{"compound": "SnSi3", "space_group": "P3m1", "system": "on the lattice of GeSi3", "method": "PW91", "electronic DOS in a window of about ±0.2 eV centered on the Fermi energy [states/eV per atom]": 0.095}
{"compound": "CuCdS2", "space_group": "P-4m2, #115", "system": "same cell size and shape as CuZnS2", "method": "DFT-r2SCAN", "electronic DOS in a window of about ±0.2 eV centered on the Fermi energy [states/eV per atom]": 0.649, "mean Fermi speed [10⁵ m/s]": 3.550}
{"compound": "LaAg2In", "space_group": "Fm-3m, #225", "method": "DFT-r2SCAN", "electronic DOS in a window of about ±0.2 eV centered on the Fermi energy [states/eV per atom]": 0.367, "mean Fermi speed [10⁵ m/s]": 6.660}
{"compound": "γ-CuTi-type TiAg", "system": "under biaxial strain of -0.8% in the (110) plane", "method": "DFT-PBE", "electronic DOS in a window of about ±0.2 eV centered on the Fermi energy [states/eV per atom]": 0.453, "mean Fermi speed [10⁵ m/s]": 3.906, "strain energy per atom [meV atom⁻¹]": 0.707, "average in-plane stress (σxx + σyy)/2 (tensile > 0) [GPa]": -0.892}
{"compound": "B2 RuAl", "space_group": "Pm-3m, #221", "system": "under biaxial strain of +2% in the (111) plane", "method": "DFT-PBEsol", "electronic DOS in a window of about ±0.2 eV centered on the Fermi energy [states/eV per atom]": 0.810, "mean Fermi speed [10⁵ m/s]": 5.459, "strain energy per atom [meV atom⁻¹]": 14.20, "average in-plane stress (σxx + σyy)/2 (tensile > 0) [GPa]": 8.369}
{"compound": "TiWCN", "space_group": "P3m1, #156", "system": "uniaxial strain ε = -2% along [0001]", "method": "DFT (LDA)", "electronic DOS in a window of about ±0.2 eV centered on the Fermi energy [states/eV per atom]": 0.519, "mean Fermi speed [10⁵ m/s]": 2.456, "largest local magnetic moment (spin contribution) [Bohr magnetons]": 0.000, "strain energy per atom [meV atom⁻¹]": 10.36, "uniaxial stress (tension positive) [GPa]": -17.51}
{"compound": "CuSnO2", "space_group": "P4mm", "system": "at 2 GPa", "method": "PBE+D3", "electronic DOS in a window of about ±0.2 eV centered on the Fermi energy [states/eV per atom]": 0.436, "mean Fermi speed [10⁵ m/s]": 3.472}
{"compound": "CuSn4", "space_group": "I4/mmm, #139", "system": "same cell size and shape as CuIn4", "method": "DFT-PBE", "electronic DOS in a window of about ±0.2 eV centered on the Fermi energy [states/eV per atom]": 0.518}
{"compound": "Mn4AuZn3", "space_group": "P4/mmm, #123", "system": "uniaxial strain ε = -1% along [100]", "method": "DFT-PBEsol", "electronic DOS in a window of about ±0.2 eV centered on the Fermi energy [states/eV per atom]": 0.608, "spin polarization P close to the Fermi level [%]": -34.07, "largest local magnetic moment (spin contribution) [Bohr magnetons]": 3.784}
{"compound": "CoNiGeSi", "space_group": "P21, #4", "system": "under biaxial strain of -0.5% in the (010) plane", "method": "DFT (LDA)", "electronic DOS in a window of about ±0.2 eV centered on the Fermi energy [states/eV per atom]": 0.477}
{"compound": "Si2CGe", "space_group": "P3m1, #156", "system": "under biaxial strain of -2% in the (10-10) plane", "method": "DFT-PBE", "electronic DOS in a window of about ±0.2 eV centered on the Fermi energy [states/eV per atom]": 0.213, "average in-plane stress (σxx + σyy)/2 (tensile > 0) [GPa]": -4.411}
{"compound": "Pt2Pd3Ge2Sn3", "space_group": "P3m1", "system": "at 4 GPa", "method": "optB88-vdW", "electronic DOS in a window of about ±0.2 eV centered on the Fermi energy [states/eV per atom]": 0.447}